Calculated properties

1. Cu (copper) (Fm$\bar{3}$m), substitutional Al-Cl pair (both on Cu sites), separated by 5.10 Å in a supercell with 108 lattice sites, nominal site-to-site distance 5.05 Å, 1 host atom adjacent to both: r2SCAN d$_{min}$(Cl-Cu) 2.60 Å, Cl off-site displacement 0.01 Å